Formula	Case	Theory	Remark	Total electron-impact ionization cross section at 50 eV [Å²]	Total electron-impact ionization cross section at 70 eV [Å²]	Total electron-impact ionization cross section at 100 eV [Å²]	Total electron-impact ionization cross section at 200 eV [Å²]	Total electron-impact ionization cross section at 500 eV [Å²]	Total electron-impact ionization cross section at 1000 eV [Å²]
gaseous Ru(vtms)(CO)4	name: tetracarbonyl(vinyltrimethylsilane)ruthenium	binary-encounter-Bethe (BEB) theory on Hartree-Fock orbitals with an ωB97M-V threshold	not checked against measurements	28.1	30.6	30.5	25.1	15.1	9.28